Simulation summary

Cu substituting for Ni at the (011) twin boundary in MnP-type NiSi, 3.01 solute atoms per nm²
functional: r2SCAN + Landauer transport
remark: this method missed its lab check on pure metals' clean boundaries; may not be converged
solute-induced increase in specific grain boundary resistance: -0.1 fΩ m²
area-specific resistance: 1.74 fΩ m²
average probability of electron reflection: 49.5 %
area-normalized Landauer conductance: 0.2843 ×10¹⁵ S/m²

beta-Ga2O3 [C2/m], F_O-Fe_Ga pair, charge +1, spin 5/2, on the O site with 3 Ga at a mean 1.91 Å and the Ga site with 6 O at a mean 2.00 Å, about C1 symmetry, nucleus: O with 3 Ga at 1.89 to 2.05 Å and 1 Fe at 2.10 Å, 2.1 Å from the atom with the most spin
functional: HSE06
¹⁷O principal hyperfine coupling constant (smallest in magnitude): -6.56 MHz
intermediate-magnitude principal value of the ¹⁷O hyperfine tensor: -7.10 MHz
largest-magnitude principal value of the ¹⁷O hyperfine tensor: -14.1 MHz
core-polarisation term of the isotropic ¹⁷O HFCC: 1.92 MHz

wurtzite AlN [P63mc], B on Al's site next to Ca on Al's site, charge +1, spin 1, about C1 symmetry, nucleus: N with 3 Al at 1.88 to 1.95 Å and 1 Ca at 2.92 Å, with the most spin
functional: HSE06
¹⁴N A-tensor eigenvalue of smallest magnitude: -4.51 MHz
¹⁴N principal hyperfine coupling constant (middle by magnitude): -5.67 MHz
¹⁴N hyperfine A-tensor eigenvalue with the largest absolute value: 49.8 MHz
core spin-polarisation contribution to the ¹⁴N Fermi contact term: -18.7 MHz

O vacancy near the SiO2/4H-SiC interface on the polar basal-plane faces, 0.7 Å into the a-SiO2 from interface 2, (000-1) C face of 4H-SiC in contact with SiO2
functional: HISS
remark: one site in one model; shallow levels aren't counted
most stable charge state from the VBM to the CBM of 4H-SiC: 0.00 e

a-HfF4, ligand transfer F* + CCl4 → Cl* + CFCl3, which hands Cl to a top Hf atom (originally bonded to 6 F), surface unit cell of 1.39 nm²
functional: HSE06-D3(BJ)//r2SCAN+rVV10
remark: r2SCAN+rVV10 missed its lab check on barriers; one site of one small amorphous model; the saddle may be that of another motion
activation barrier relative to the adsorbed state: 0.71 eV
ETS relative to the separated reactants: 0.26 eV
barrier for the reverse step, starting from the adsorbed products: 0.48 eV
overall barrier including desorption (largest rise from any state to a later one): 0.71 eV

cubic In2O3, Zn_In-F_i pair, charge -1, spin 1/2, on the In site with 6 O at a mean 2.18 Å, about C1 symmetry, nucleus: O with 1 Zn at 2.01 Å and 2 In at 2.20 to 2.27 Å, with the most spin
functional: HSE06
site-projected net spin of p character (PAW sphere): 0.708 electrons

reaction Cu(P(CH3)3)(acac)* → Cu(CH3C(O)CHC(CH2)O)(P(CH3)3)* + H* on Al-terminated θ-CuAl2(001) precovered with 2.7 CH3CH(CH2)CH3 per nm², 1.83 nm² cell, acac: acetylacetonate
functional: harmonic transition-state theory on rev-vdW-DF2
remark: this method missed its lab check on clean surfaces' barriers; the surface itself rearranges; a bond is so stretched that an adsorbate may be little more than its pieces; the layer rearranges into a higher form than its reference, and a lower one may exist; an adsorbed state may be short-lived; it may split as it lands; the search may have missed a lower arrangement of the layer; may be too fast, as any rise to the separated fragments isn't counted
log10 of the rate constant of the forward reaction in s⁻¹ at 200 °C: -3.8
log10 of the rate constant of the forward reaction in s⁻¹ at 300 °C: -0.9
log10 of the rate constant of the forward reaction in s⁻¹ at 400 °C: 1.2

α-quartz GeO2 [P3121], Si on Ge's site next to Si on Ge's site, charge 0, C1 symmetry, local vibrational mode: the 12th highest of 16, in a phonon gap
functional: r2SCAN
highest single-atom kinetic energy fraction of the mode among 3 O neighbors at 1.62 Å from the defect Si atom: 0.23
kinetic energy distribution (KED) fraction for the 2nd most contributing of 3 O atoms located 1.62 Å from the defect Si: 0.19
fractional contribution to the mode's kinetic energy from the larger contributor of 2 oxygen atoms 1.63 Å from the defect's silicon: 0.11
modal KE fraction on the other defect Si: 0.10
mode kinetic energy fraction on O at 1.62 Å from the defect Si atom (3rd highest value among 3 such neighbors): 0.08
kinetic energy distribution (KED) fraction for one of the two Si atoms in the defect: 0.06

hydroxylated bixbyite Y2O3(111) surface with 3.1 bridging OH groups per nm², surface Y atom (bonded to 5 O, and to Cl of the adsorbate; 1.5 Å below the adsorbate-free surface's top heavy atom) beside reacted MoO2Cl2 (split into ClMoO2 (on O and Y) and Cl (on Y)), adsorbate coverage of 0.52 per nm²
functional: r2SCAN ΔSCF on r2SCAN+rVV10 geometries
remark: its lab check passed, but had no case like this; other products may be lower; less sure for a transition metal in a compound
XPS chemical shift of Y 3d5/2 from the substrate component: 0.49 eV
initial-state component of the Y 3d5/2 binding energy shift with respect to the substrate line: 0.52 eV
final-state component of the Y 3d5/2 CLS (referenced to the substrate line): -0.03 eV

α-AlF3(01-12) at its sixfold site, reaction Al(hfac)3* → Al vacancy + Al(hfac)3(g) at a top Al atom (originally bonded to 6 F), 1.92 nm² cell
functional: RPBE//r2SCAN+rVV10
remark: not checked against measurements; a state may be metastable
E_des(etch product): -1.29 eV

F-terminated monoclinic HfO2(001) (7.6 bridging F/nm²), F atom (in C5HF6O2; bonded to C; F-C 1.33 Å; one of 3 alike) of reacted hexafluoroacetylacetone (enol) (split into C5HF6O2 (on Hf) and H (on O)), adsorbate coverage of 0.95 per nm²
functional: r2SCAN ΔSCF on r2SCAN+rVV10 geometries
remark: not checked against measurements; one of several forms of this termination; the surface is metastable, as it has a lower form; other products may be lower
core-level F 1s binding-energy shift (relative to F bonded to C in gaseous Hhfac, F-C 1.35 Å): -0.61 eV
initial-state part of the F 1s shift (relative to F bonded to C in gaseous Hhfac, F-C 1.35 Å): 0.18 eV
final-state (screening) part of the F 1s shift (relative to F bonded to C in gaseous Hhfac, F-C 1.35 Å): -0.79 eV

indium zinc oxide (amorphous, 5 In per 1 Zn), O atom (bonded to 4 In; 2.84 Å from the defect) at interstitial H (charge +1; as a hydroxyl; nearest metals In at 2.6 Å, In at 2.6 Å, In at 2.6 Å, In at 2.8 Å and In at 3.4 Å)
functional: HSE06 on r2SCAN geometries
remark: such values missed their lab check; a learned potential made the glass; the sign means little, as η is near 1
¹⁷O quadrupole coupling constant (C_Q): -2.93 MHz

Si(100)-(2×1), with one H on each dimer atom, gain peak (mostly the Si-H stretch of SiH bonded to three Si; the lower in wavenumber of 2 such) in the infrared difference spectrum (after less before, reacting groups only, field normal to the surface, 20 cm-1 line width) of the step Si-H* + Mo(NtBu)2(NMe2)2 → Si-Mo(NtBu)2(NMe2)* + HNMe2, 1.2 nm² cell
functional: r2SCAN+rVV10
remark: the product may have lower forms
harmonic vibrational wavenumber ν̃: 2136 1/cm

SiO2 on Si0.75Ge0.25(110) strained to Si, Si dangling bond (backed by three Si, a centre of the Pb family) near the interface, 0.9 Å into the Si0.75Ge0.25 from interface 1, total charge 0, reaction: Si• + NH3 → Si-NH2 + H
functional: r2SCAN+rVV10
remark: one path at one site in one model; the bonds that change differ from those named; the released atom ends up bonded, not free; the products have a lower arrangement; not checked against measurements
backward barrier: 0.21 eV

C [Fd-3m], Ge substituting for C at an undissociated 60° dislocation, Burgers vector 1/2⟨110⟩, line along ⟨110⟩, glide plane (111), core structure: glide set, with a 5/7 ring and its core atoms paired along the line, one defect per 10.1 Å of line
functional: r2SCAN
nearest-neighbor distance of Ge at the dislocation core, charge state 0: 1.81 Å
Loewdin partial charge of the germanium atom at the dislocation core, for overall defect charge 0: 0.95 e
core-centre distance of the minimum-energy site, charge 0: 1.7 Å
excess Voronoi volume of its most stable site in the clean dislocation core, for charge state 0: 23.7 %

NiGe [Pnma], MnP prototype, b < a < c setting, pure shear stress on (010) along [100], other strains free to relax
functional: r2SCAN
G (small strain): 118 GPa

(0001)-oriented hexagonal La2O3 with a hydroxylated surface (OH coverage: 10.0 nm⁻²), band of the O-H stretch of OH bonded to three La (3 modes per cell) at the reacting site after the step O-H* + MoO2Cl2 → O-MoO2Cl* + HCl, 1.2 nm² supercell
functional: PBEsol
remark: one of several forms of this termination; the product may have lower forms
average length of the stretching bonds: 0.973 Å

TiSi2 [Fddd], P_i center, preferred site, P from PH3 with H2 evolution
functional: r2SCAN+rVV10 on rescaled r2SCAN geometries
remark: not checked against measurements; the lowest interstitial has a host atom off its site, which may take a high barrier to reach; in the undisturbed crystal it would dissolve less, bind to vacancies more strongly and perhaps move faster
solution energy E_sol excluding zero-point energy: 1.87 eV
solution energy including r2SCAN zero-point energy: 1.68 eV

gas-phase abstraction SiH(N(CH3)2)3 + H → SiH(N(CH2)(CH3))(N(CH3)2)2 + H2
functional: transition-state theory with Eckart tunneling on ωB97M-V//ωB97X-D3(BJ)
log₁₀ reaction probability per collision (100 °C, high-pressure limit): -3.6
log₁₀ reaction probability per collision (200 °C, high-pressure limit): -3.3
log₁₀ reaction probability per collision (300 °C, high-pressure limit): -3.0
log₁₀ reaction probability per collision (400 °C, high-pressure limit): -2.8

Mo(cyclo[CCHCHCHCH]) adsorbed on Mo/Si-terminated tetragonal MoSi2(110)
functional: rev-vdW-DF2
net atoms-in-molecules (AIM) charge of the adsorbate: -0.28 e
work-function difference between the surface with and without the adsorbate, one adsorbate per 1.25 nm²: -0.29 eV
highest harmonic vibrational frequency of the adsorbate: 3132 1/cm

aqueous cleavage of the Si-N bond of the silicon oxynitride cluster model Si(OSiH3)3-NHSiH3 by F⁻ with NH4⁺, explicit solvation by 3 extra waters, 1 molar etchant in preassociated form, associative channel
functional: B3LYP-D4/C-PCM
remark: this method missed its lab check; ωB97M-V's Si-N barriers are far below those from measured etch rates
Gibbs free energy increase at 25 °C between the two points that define the ωB97M-V barrier: 70.1 kJ mol⁻¹

bare cubic TaN(100), distorted, N atom (bonded to N, and to 2 Ta of the surface) of intact adsorbed N2, coverage 0.65 per nm²
functional: PBEsol ΔSCF on r2SCAN+rVV10 geometries
remark: not checked against measurements; the thin slab distorts; the surface is metastable, as it has a lower form; the slab is probably too thin, so it may be 0.4 eV off
N 1s XPS BE shift (ref. N bonded to N in N2 gas, adsorbate-free surface WF added): -7.46 eV

indium gallium oxide (amorphous, 1 In per 2 Ga), 11 O atoms (those within 4 Å of the defect) at interstitial H (charge -1; as H on metal; nearest metals In at 1.7 Å, In at 2.3 Å, Ga at 3.0 Å, In at 3.1 Å and Ga at 3.1 Å)
functional: r2SCAN
remark: not checked against measurements; a learned potential made the glass; usually not the lowest form at this charge; without the cell's charged background, about 0.2 eV higher per unit of positive charge
average defect-induced change in the initial-state O 1s binding energy of the same atoms: -0.07 eV

aqueous cleavage of the Si-O bond of Si-OH at a corner of the cage Si4O6, whose other corners bear H (a cluster model of SiO2) by water, associative route in pure H₂O, 3 explicit waters in addition to the reactants
functional: LC-ωPBE-D3(BJ)/SMD//B3LYP-D4
remark: this method missed its lab check; in ωB97M-V/SMD it lies below a neighboring minimum, so is no barrier from that side
relative free energy of the second transition structure (H transfer) at 25 °C, with the sum of the isolated reactants set to zero: 36.9 kJ mol⁻¹
free energy of the H-transfer transition state TS3 relative to the isolated reactants at 25 °C: 37.8 kJ mol⁻¹